Calculated properties

compound	symmetry	functional	result
LaZnSn	P6_3/mmc, no. 194	r2SCAN meta-GGA	lightness in the CIE L*a*b* color space 70; a* 5; b* -2; chroma in the CIE L*a*b* colour space 6
Na3Ce2(CO3)4F	P6_3/mmc, no. 194	r2SCAN+U	oxygen 2p occupation number per atom 4.7; normalized first moment of the occupied O 2p projected density of states about the VBM -5.12 eV; fluorine 2p occupation number per atom 5.6; normalized first moment of the occupied F 2p projected density of states about the VBM -5.19 eV
Ti2TaB	Cmcm	r2SCAN meta-GGA	lightness in the CIE L*a*b* color space 80; a* 0.00; b* 6; chroma in the CIE L*a*b* colour space 6
Hf6CoGa2	P-62m	r2SCAN meta-GGA	magnitude of the Co spin magnetic moment with spin-orbit coupling 0.01 Bohr magnetons; total spin moment M_spin with spin–orbit coupling (SOC) 0.02 μB per formula unit
HfAu8	I4/mmm, no. 139	r2SCAN meta-GGA	unscreened intraband plasma energy 4.78 eV; smallest principal Drude plasma energy ħω_p 4.64 eV; −Re(ε)/Im(ε) at a wavelength of 633 nm 0.67; fraction of incident sunlight absorbed by an opaque specimen 36 %; T_vis of a 10 nm film 40 %; spectral width of the indefinite-permittivity range 0.00 eV
Ti6Pt5Ga	C2/m, no. 12	r2SCAN meta-GGA	magnitude of the Ti spin magnetic moment with spin-orbit coupling 0.61 Bohr magnetons
Mg3Ag4Ga	Immm, no. 71	r2SCAN meta-GGA	lightness in the CIE L*a*b* color space 90; a* 0.00; b* 1; chroma in the CIE L*a*b* colour space 1
Sr2GaGe	P2_1/m, no. 11	r2SCAN meta-GGA	B0 38 GPa
Li8CeSe6	R-3, no. 148	r2SCAN meta-GGA	electric field gradient (EFG) Vzz at cerium nuclei -0.44 ×10²¹ V/m²; Ce-site field-gradient asymmetry parameter 0.00; electric field gradient (EFG) Vzz at selenium nuclei -1.55 ×10²¹ V/m²; Se-site field-gradient asymmetry parameter 0.29
K2Ti(O2)F4·H2O	P2_1/c, no. 14	HSE06 hybrid DFT	theoretical smallest direct gap 4.52 eV; theoretical band gap with SOC 4.51 eV
niobium indium carbide MAX phase	-	r2SCAN meta-GGA	ε′(633 nm) 10; imaginary part of the dielectric constant at a wavelength of 633 nm 17
(NH4)4P4S8·2H2O	Pbam, no. 55	r2SCAN+rVV10	electron effective mass along the c axis 2.0 m0; electron mass parallel to the a-axis 2.8 m0; electron effective mass along the b axis 8.1 m0
K2Ni3PdF12	R-3m, no. 166	r2SCAN+U	electron band mass 8.30 m0
Zn2GaO2N	Cmc2_1, no. 36	r2SCAN meta-GGA	oxygen 2p occupation number per atom 5.2; normalized first moment of the occupied O 2p projected density of states about the VBM -3.46 eV; nitrogen 2p occupation number per atom 4.6; normalized first moment of the occupied N 2p projected density of states about the VBM -2.09 eV
SrCaSn(PO4)2	P2_1/m, no. 11	r2SCAN meta-GGA	tin 5s occupation number per atom 1.6; normalized first moment of the occupied Sn 5s projected density of states about the VBM -3.24 eV; tin 5p occupation number per atom 1.2; normalized first moment of the occupied Sn 5p projected density of states about the VBM -2.30 eV; phosphorus 3p occupation number per atom 1.0; normalized first moment of the occupied P 3p projected density of states about the VBM -4.86 eV
Mg2TeS	I-42d, no. 122	r2SCAN+rVV10	modulus of elasticity in shear 16.5 GPa; Young's modulus 44.4 GPa; transverse contraction ratio 0.35; ρ_calc 3.16 g/cm^3; bulk modulus under hydrostatic loading 48.6 GPa; AU 1.3